Calculated properties

compound; symmetry; method; remark; result
hexagonal YVN2; P6_3/mmc; PBEsol; -; volume 10.8 Å³ per atom
trigonal La4Y2O9; P-3m1; HSE06; -; calculated smallest direct gap 5.405 eV
Ti3MoIr2; Cmmm; HSE06; without LO-TO splitting; highest zone-center phonon frequency 310 cm⁻¹
rhombohedral RbInS2; R-3m; r²SCAN; -; mean electron effective mass 0.23 electron masses